Compound & Space group & Functional & Formation energy from the elements [eV/atom] \\
\hline
Cs2NaCrAs2 & Ibam & r2SCAN+rVV10 & -0.54 \\